Calculated properties

β-Si3N4(0001) with 6.0 NH2 and 6.0 NH per nm², after replacing 6.0 NH2 per nm² by F, removal of one surface atom as SiF4(g), 1.50 nm² cell
functional: HSE06//r2SCAN+rVV10
remark: not checked against measurements; an upper bound
removal energy at the easiest site found, with any ligands taken from the surface: 8.25 eV

initially bare rutile TiO2(110), after replacing 5.2 O per nm² by 2 F each, removal of one surface atom as TiF4(g), 1.15 nm² cell
functional: rev-vdW-DF2//r2SCAN+rVV10
remark: not checked against measurements; an upper bound; sensitive to the slab's thickness
removal energy at the easiest site found, with any ligands taken from the surface: 3.13 eV

copper (100) surface, bare before adsorption, with 1.0 × 10¹⁴ Cl atoms/cm² adsorbed, removal of one surface atom as Cu(g), 1.01 nm² cell
functional: r2SCAN+rVV10
remark: not checked against measurements; an upper bound
removal energy at the easiest site found, with any ligands taken from the surface: 4.54 eV

(0001) surface of α-Al₂O₃ with 5.1 HBr per nm² adsorbed on the clean surface, removal of one surface atom as AlBr3(g), 1.37 nm² cell
functional: r2SCAN+rVV10
remark: not checked against measurements; an upper bound
removal energy at the easiest site found, with any ligands taken from the surface: 6.59 eV

Cl-passivated Si(111) (one Cl per top Si atom) in which 5.2 Cl/nm² have been swapped for F, removal of one surface atom as SiF(g), 1.15 nm² cell
functional: RPBE//r2SCAN+rVV10
remark: not checked against measurements; an upper bound
removal energy at the easiest site found, with any ligands taken from the surface: 5.01 eV

H adsorbed on clean InP(110), coverage 4.1 nm⁻², removal of one surface atom as InH3(g), 1.47 nm² cell
functional: RPBE//r2SCAN+rVV10
remark: not checked against measurements; an upper bound
removal energy at the easiest site found, with any ligands taken from the surface: 4.11 eV

Si0.5Ge0.5(100)-(2×1), with one H on each dimer atom, after replacing 6.5 H per nm² by Br, removal of one surface atom as SiBr4(g), 1.23 nm² cell
functional: HSE06//r2SCAN+rVV10
remark: not checked against measurements; an upper bound; one random arrangement of the alloy
removal energy at the easiest site found, with any ligands taken from the surface: 3.35 eV

initially bare a-InGaZnO₄ with 12.0 HF adsorbed per nm², removal of one surface atom as InF3(g), 1.16 nm² cell
functional: rev-vdW-DF2//r2SCAN+rVV10
remark: not checked against measurements; a rebuilt layer, which a real surface needn't reach; an upper bound; one patch of a glass that a learned potential made
removal energy at the easiest site found, with any ligands taken from the surface: 3.96 eV